When near-interfacial O-site C in a heterostructure of amorphous Al2O3 on bixbyite-phase In2O3(001) (0.4 Å into the amorphous Al2O3 from interface 1) is calculated with HSE06 (remark: one site in one model; one charge is only metastable; includes a wider rearrangement of the stack; this method missed its lab check), the EV-referenced ε(+4/+3) of bixbyite In2O3 is 3.34 eV, the EV-referenced ε(+4/-2) of bixbyite In2O3 is 2.87 eV, the EV-referenced ε(+3/+2) of bixbyite In2O3 is 2.75 eV, the EV-referenced ε(+2/+1) of bixbyite In2O3 is 2.84 eV, the EV-referenced ε(+1/0) of bixbyite In2O3 is 3.24 eV and the EV-referenced ε(0/-1) of bixbyite In2O3 is 2.67 eV. When the complex formed by Si-site B and Si-site P (B(Si)–P(Si)) in zircon-type HfSiO4 (charge -1, spin 1/2, about C1 symmetry, nucleus: O with 1 P at 1.68 Å and 2 Hf at 2.11 to 2.14 Å, 1.68 Å from the atom with the most spin) is calculated with DD-PBE0 on HSE06 geometries (remark: this charge is never the stable one), the isotropic hyperfine parameter a for ¹⁷O is -150 MHz, the A_dip(¹⁷O) (A∥ = A_iso + 2A_dip) is -27.0 MHz, the ¹⁷O quadrupolar coupling constant CQ is -4.32 MHz and the Voronoi spin population of the atom is 0.169 electrons. We ran PBEsol on the band of the wag of CH2 bonded to C and O (the higher in wavenumber of 2 such; one mode per cell) at the reacting site after the step O-HfCl3* + glycol → O-HfCl2(OCH2CH2OH)* + HCl (earlier: HfCl4 binds at O-H and loses Cl as HCl) on low-cristobalite SiO2(101) (single-silanol coverage: 4.9 nm⁻²) (1.6 nm² cell) (remark: not checked against measurements; another conformer than in r2SCAN+rVV10; the product may have lower forms; rough, from few k-points) and found that its IR intensity per cell summed over both in-plane directions is 1.3 km/mol. We ran PBEsol on the [1-10] step on the (110) surface of molybdenum silicide (MoSi2) (C11b structure, unreconstructed, one layer high, from the vicinal (3 3 -2) surface with terraces 11.7 Å wide, lowest-energy edge termination in PBEsol at midway chemical potentials, whose least coordinated atom is Si with 5 neighbours, with 1 more Si atom per period than the crystal and its terraces would have) (remark: the same calculation in r2SCAN+rVV10 missed its lab check) and found that its step energy per repeat unit at the midpoint of the pure-element chemical potential limits is 160 meV, its step energy per unit length at chemical potentials midway between the pure-element limits is 35.4 meV/Å, its step energy per repeat unit under Mo-rich conditions (Δμ_Mo = 0 relative to elemental Mo) is 612 meV and its step energy per repeat unit under Si-rich conditions (Δμ_Si = 0 relative to elemental Si) is -293 meV. We ran PBEsol on randomly placed Ni atoms on Si sites in Ni2Si in Pnma (12.0 per 100 lattice sites, or 36% of the Si sites, begun with parallel moments) (remark: a cell changed shape, which a film might not allow) and found that its RMS atomic displacement from lattice sites is 0.30 Å and its largest eigenvalue of the strain tensor relative to the volume-matched perfect crystal, in any cell, accurate to within 2 points is 3.8 %. When the sublimation 1/2 Hf2(thd)2(OiPr)6(s) → HfC20H40O5(g) (molecular crystal, space group P-1, 1 formula unit per primitive cell, an ordered model of a disordered crystal) is calculated with rev-vdW-DF2 (remark: this method missed its lab check on differences between like compounds; probably too high, as the crystal has no thermal expansion or disorder; a very soft mode may overstate the entropy and pressure), the ΔS_sub(298 K, 1 bar) is 326 J/(mol K). When gaseous Al(SiH3)2 (name: bis(silyl)aluminium) is calculated with binary-encounter-Bethe (BEB) theory on G0W0 levels//ωB97X-D3(BJ) (remark: not checked against measurements), the electron-impact ionisation rate coefficient for Maxwellian electrons at kT = 2 eV is 1e-15 m³/s, the electron-impact ionisation rate coefficient for Maxwellian electrons at kT = 3 eV is 6e-15 m³/s, the electron-impact ionisation rate coefficient for Maxwellian electrons at kT = 5 eV is 3.1e-14 m³/s and the electron-impact ionisation rate coefficient for Maxwellian electrons at kT = 10 eV is 1.3e-13 m³/s. When an H atom (neighbours Zn at 1.70 Å (which has 3 O), Zn at 1.71 Å (3 O); nearest O at 2.88 and 2.88 Å) at an O vacancy holding two H (charge 0; as two H on metals; the missing O was bonded to 1 Ga and 3 Zn; nearest metals Ga at 1.8 Å, Zn at 2.0 Å, Zn at 2.7 Å, Zn at 2.8 Å and Zn at 3.1 Å) in amorphous Ga-Zn-O with Ga:Zn = 1:5 is calculated with r2SCAN (remark: such values missed their lab check, which had only other elements; a learned potential made the glass), the ²H quadrupole coupling C_Q (eQV_zz/h) is 0.051 MHz and the quadrupole asymmetry parameter η is 0.51. When the reaction O-H* + O-B(OH)2* → (O)2B(OH)* + H2O (condensation; following O-H* + BCl3 → O-BCl2* + HCl and then O-BCl2* + H2O → O-BCl(OH)* + HCl and then O-BCl(OH)* + H2O → O-B(OH)2* + HCl; the grafted B is bonded to one O of the surface) on hydroxylated α-Al2O3(0001) surface bearing 15.3 bridging OH per nm² (1.37 nm² cell) is calculated with HSE06-D3(BJ)//r2SCAN+rVV10 (remark: not checked against measurements; includes a rearrangement after desorption), the ΔE_des (gaseous product) is -0.20 eV. We ran DD-PBE0 on r2SCAN geometries on a-SiO2 (1 OH : 6 Si) with a single Y interstitial (charge +1, Fermi level at mid-gap, mean over cells' lowest sites) (remark: not checked against measurements; the glass is a bond-switching model) and found that its solution energy relative to a free yttrium atom is -8.03 eV. We ran optB88-vdW//rev-vdW-DF2 on H elimination from adsorbed SiH3Cl to adsorbed SiH2Cl on Si-terminated IrSi(011) (lattice axes b < a < c) carrying 5.1 F/nm² (1.57 nm² cell) (remark: the same calculation in rev-vdW-DF2 missed its lab check on clean surfaces' barriers) and found that its reverse activation energy relative to the separately adsorbed products is 1.22 eV. When the reaction Ti(cyclo[CCHCHCHCH])(CH3)2(Cp)* → Ti(CH3)2(Cp)* + cyclo[CCHCHCHCH]* on Si-terminated TiSi(210) (axes b < c < a) is calculated with rev-vdW-DF2, the Ti-C bond length in the transition state (breaking bond) is 3.17 Å, the magnitude of the imaginary vibrational wavenumber at the saddle point, slab kept rigid is 71 1/cm, the net adsorbate charge at the transition state from Bader analysis is -1.32 e and the zero-point energy correction to the forward activation energy is 0.01 eV. When the Si–H bond of the SiGe model cluster SiH(GeH3)2–H oxidized by aqueous H2O2 in the presence of HCl (3 further explicit waters, etchant at 1 mol/L, its parts already together, one-step oxidation) is calculated with ωB97M-V/C-PCM//B3LYP-D4 (remark: this method missed its lab check), the Gibbs free energy of the reactant complex relative to the separated reactants at 25 °C is 51.2 kJ mol⁻¹ and the G_rel of the product complex (25 °C, reference: infinitely separated reactants) is -395.5 kJ mol⁻¹. When Pt on Zr's site in monoclinic ZrO2 in P21/c (charge +2, spin 1, about C1 symmetry, nucleus: Zr with 7 O at 2.05 to 2.28 Å, 3.72 Å from the atom with the most spin) is calculated with r2SCAN on HSE06 geometries (remark: hardly checked against measurements for such a metal; a lower, rearranged state exists; the isotropic part lacks core polarization; in a test radical the isotropic part was over 25% off the all-electron value), the Zr-91 spin-dipolar hyperfine constant A_dip (A∥ = A_iso + 2A_dip) is -1.30 MHz. We ran a mean-field microkinetic model on optB88-vdW//rev-vdW-DF2 (worse than guessing on published processes) on thermal ALD of Ir on Ir(100) from Ir(CH2CHCHCH2)Cp, then NH3 (doses: 10 Pa for 2 s then 100 Pa for 10 s, with 5 s purges) (remark: this model missed its lab check; the model has no sink for the precursor's carbon, so any that stays limits growth; no sign that the precursor is stable) and found that its upper temperature limit of the ALD window (scanned from 50 to 400 °C) is 400 °C. We ran DD-r2SCAN on the complex formed by N-site As and Ga-site Fe (As(N)–Fe(Ga)) in hexagonal GaN (in its lowest form at each charge) (remark: not checked against measurements) and found that its (0/+1) level relative to the valence band maximum is 1.35 eV, its pressure coefficient of ε(+1/0) − EV is 9 meV/GPa and its pressure dependence of the (+1/0) level depth below EC, d(EC − ET)/dP is 28 meV/GPa.